Calculated properties

We ran PET-OMat-S (machine-learned potential) on rhombohedral CsYSe₂ (R3m, #160) and found that its incompressibility is 34 GPa.
We ran r2SCAN+D3(BJ) on rhombohedral MgGa₂Se₄ (R3̄m, #166) and found that its conduction-band effective mass is 0.14 m_0.
We ran DFT-LDA on tetragonal La₂PtSe (P4/mmm, #123) and found that its mean density of states in a window of roughly ±0.2 eV centred on EF is 1.097 states/eV per atom and its mean magnitude of the group velocity on the Fermi surface is 3.645 10⁵ m/s.
We ran N12 on orthorhombic AlB₂P₂As (Imm2, #44) (at 7.5 gigapascals) (remark: doubtful: the gap is so narrow that the bands may be crossed or inverted) and found that its calculated smallest direct gap is 0.215 eV.
When orthorhombic CoB (Pnma, #62) (ε_biax = +1.6% in the (001) plane) is calculated with HISS, the calculated band gap is 0.00 eV. Experimentally, unstrained CoB (Pnma) has a band gap of 0 eV (a metal, no gap).
We ran rev-vdW-DF2 on monoclinic Ta₂Li (P2₁/m, #11) (in the Ta₂Cu lattice) and found that its mean density of states in a window of roughly ±0.2 eV centred on EF is 1.044 states/eV per atom.
When tetragonal SrMgBeN₂ (I4mm, #107) is calculated with HSE, the volume per atom is 14.5 Å3/atom.
We ran GGA-PBEsol on orthorhombic HfV₂Se₄ (Imma, #74) and found that its calculated density is 7.324 g/cm3, its average nearest-neighbour interatomic distance is 2.558 Å, its unit-cell parameter a is 8.252 Å, its b-axis lattice constant is 8.259 Å, its unit cell dimension c is 7.934 Å and its average Se-site bond length (7 nearest neighbors) is 2.791 Å.
We ran GGA-PBEsol on rhombohedral Ta₃W₂ (R3̄m, #166) and found that its volume per atom is 16.8 Å3/atom.
When monoclinic NiCu₅ (P2/m, #10) is calculated with GGA-PBEsol (remark: without LO-TO splitting), the top zone-centre optical mode is 273 cm⁻¹.
When tetragonal BaMgAl (I4/mmm, #139) (uniaxial strain ∥ [110]: +2%, transverse dimensions constant) is calculated with HSEsol, the calculated band gap is 0.00 eV.
When monoclinic In₂Ga₂SSe₃ (Pm, #6) is calculated with r2SCAN+D4, the lowest optical phonon frequency at Γ (imaginary shown as negative) is 48.77 cm⁻¹.